DFT results

Crystal, Symmetry, System, Method, Remark, Result
Ba2InGaO5, Ima2, "Cd at the Ga position, 1 out of 4", MACE-MPA-0 (machine-learned potential), -, ΔE_sub 3.36 eV
Al2BP2As(11-20) surface, P3m1, film thickness 5.5 Å, hybrid DFT (HSE06), -, IP 5.37 eV
Sr3PtGa3Ge2(10-10) surface, P-62m, film thickness 6.2 Å, DFT (PBEsol), -, electron work function 2.99 eV
AgGa2AsS2, F222, -, mTASK, -, computed energy band gap 1.36 eV
Cr2Hf2C3, C2/m, -, PET-OMat-S (machine-learned potential), -, average volume per atom 11.6 Å3/atom
Ta2AgAl3, P63/mmc, "(10-10) surface, 4.5 Å film", DFT (r2SCAN), -, average nearest-neighbour interatomic distance 2.593 Å; film thickness measured between the outermost atomic centers 3.378 Å; shortest nearest-neighbor distance 2.461 Å
Al2Si2O7, C2/m, "(010) surface, 8.1 Å film", DFT (r2SCAN), -, computed energy band gap 5.17 eV
Ag2CuAl2, R-3m, "neutral native Cu interstitial, simulation box of 35 atoms", DFT (PBEsol), doubtful: this method may have relaxed the cell to another structure than the given one, average DOS within approximately ±0.4 eV of the Fermi level 0.296 states/eV per atom
TlIn4I5, Immm, -, HSE03, -, computed energy band gap 1.81 eV
AuSn(010) surface, Pnma, film thickness 10.7 Å, hybrid DFT (HSE06), doubtful: it includes the strain energy of another functional's geometry, surface energy per unit area 0.61 J m-2
InAl3PAs3(11-20) surface, P3m1, film thickness 6.1 Å, hybrid DFT (HSE06), -, electron affinity χ 4.22 eV
Pd2In(010) surface, Pnma, film thickness 10.4 Å, DFT-LDA, -, average DOS within approximately ±0.2 eV of the Fermi level 0.422 states/eV per atom